Computed values

C8H7CuIN3 (P-1, #2) / r²SCAN+rVV10 / electron density of states mass 7.7 m_e / effective density of conduction states at 300 K 5.4e+20 per cm³ / distance to the next conduction band 0.26 eV / hole mass 8.5 m_e / hole density of states mass 6.4 m_e / effective density of valence states at 300 K 4e+20 per cm³
BaZnMnF7 (P21/c) / r²SCAN+U / electron density of states mass 9.3 m_e / effective density of conduction states at 300 K 7.1e+20 per cm³ / distance to the next conduction band of its spin 0.00 eV / distance to the conduction bottom of the other spin 2.17 eV / hole mass 6.4 m_e / hole density of states mass 5.9 m_e
La4Al2O9 (P2_1/c, #14) / DFT-r2SCAN / electron density of states mass 0.63 m_e / effective density of conduction states at 300 K 1.3e+19 per cm³ / distance to the next conduction band 0.41 eV / hole mass 13 m_e / hole density of states mass 15 m_e / effective density of valence states at 300 K 1.5e+21 per cm³
C6H8MnO4 (C2/c, #15) / r²SCAN+rVV10 / electron density of states mass 6.1 m_e / effective density of conduction states at 300 K 3.7e+20 per cm³ / distance to the next conduction band of its spin 0.08 eV / hole mass 24 m_e / hole density of states mass 12 m_e / effective density of valence states at 300 K 1e+21 per cm³
Li6USe6 (R-3m, #166) / r²SCAN+rVV10 / electron density of states mass 31 m_e / effective density of conduction states at 300 K 4.3e+21 per cm³ / distance to the next conduction band 0.26 eV / hole mass 0.75 m_e / hole density of states mass 0.74 m_e / effective density of valence states at 300 K 1.6e+19 per cm³
Ba2CaCu2CdO6 (P4/mmm, #123) / DFT-r2SCAN / electron density of states mass 2.4 m_e / effective density of conduction states at 300 K 9.2e+19 per cm³ / distance to the next conduction band of its spin 0.00 eV / hole mass 0.48 m_e / hole density of states mass 2.7 m_e / effective density of valence states at 300 K 1.1e+20 per cm³
CsNiGaF6 (P312) / r²SCAN+U / electron density of states mass 18 m_e / effective density of conduction states at 300 K 1.9e+21 per cm³ / distance to the next conduction band of its spin 0.02 eV / distance to the conduction bottom of the other spin 0.18 eV / hole density of states mass 24 m_e / effective density of valence states at 300 K 3e+21 per cm³
CaEu2I6 (P-31m) / r²SCAN+rVV10 / electron density of states mass 1.0 m_e / effective density of conduction states at 300 K 2.6e+19 per cm³ / distance to the next conduction band of its spin 0.22 eV / distance to the conduction bottom of the other spin 0.40 eV / hole density of states mass 27 m_e / effective density of valence states at 300 K 3.6e+21 per cm³
lanthanum oxybromide (P4/nmm, #129) / DFT-r2SCAN / electron density of states mass 0.92 m_e / effective density of conduction states at 300 K 2.2e+19 per cm³ / distance to the next conduction band 0.48 eV / hole mass 1.6 m_e / hole density of states mass 3.2 m_e / effective density of valence states at 300 K 1.4e+20 per cm³
LuNbN2 (P6_3/mmc, #194) / DFT-r2SCAN / electron density of states mass 1.0 m_e / effective density of conduction states at 300 K 2.7e+19 per cm³ / distance to the next conduction band 0.00 eV / hole mass 0.10 m_e / hole density of states mass 0.17 m_e / effective density of valence states at 300 K 1.7e+18 per cm³
BaAg2SiS4 (I222, #23) / DFT-r2SCAN / electron density of states mass 0.30 m_e / effective density of conduction states at 300 K 4.1e+18 per cm³ / distance to the next conduction band 1.32 eV / hole mass 0.49 m_e / hole density of states mass 0.49 m_e / effective density of valence states at 300 K 8.5e+18 per cm³
Na4NiF6 (R-3c, #167) / r²SCAN+U / electron density of states mass 13 m_e / effective density of conduction states at 300 K 1.2e+21 per cm³ / distance to the next conduction band of its spin 0.00 eV / distance to the conduction bottom of the other spin 0.10 eV / hole mass 6.4 m_e / hole density of states mass 8.0 m_e
Cs4TlI5 (I4, #79) / r²SCAN+rVV10 / electron density of states mass 4.6 m_e / effective density of conduction states at 300 K 2.5e+20 per cm³ / distance to the next conduction band 0.55 eV / hole mass 2.7 m_e / hole density of states mass 6.5 m_e / effective density of valence states at 300 K 4.1e+20 per cm³
C14H16O (P-1, #2) / r²SCAN+rVV10 / electron density of states mass 7.8 m_e / effective density of conduction states at 300 K 5.5e+20 per cm³ / distance to the next conduction band 0.18 eV / hole mass 9.8 m_e / hole density of states mass 12 m_e / effective density of valence states at 300 K 1e+21 per cm³
KRhBr4 (C2/c, #15) / r²SCAN+rVV10 / electron density of states mass 7.3 m_e / effective density of conduction states at 300 K 5e+20 per cm³ / distance to the next conduction band 0.01 eV / hole mass 7.0 m_e / hole density of states mass 13 m_e / effective density of valence states at 300 K 1.2e+21 per cm³
MnRh2Te4 (Fd-3m, #227) / r²SCAN+rVV10 / electron density of states mass 2.3 m_e / effective density of conduction states at 300 K 9e+19 per cm³ / distance to the next conduction band of its spin 0.00 eV / hole mass 3.5 m_e / hole density of states mass 15 m_e / effective density of valence states at 300 K 1.4e+21 per cm³